First-principles data

At the PBEsol level, Pb1 S6 Sr1 Ti2 (P4/mmm) (external pressure of 3 GPa) shows a length of lattice vector a of 4.656 Å, a c-axis lattice parameter of 9.326 Å, a density ρ of 4.787 g cm⁻³, a mean nearest-neighbour distance of 2.521 Å, a shortest bond length from Pb to its first coordination sphere of 3.282 Å and a distance from Pb to its farthest first-shell neighbor of 3.292 Å.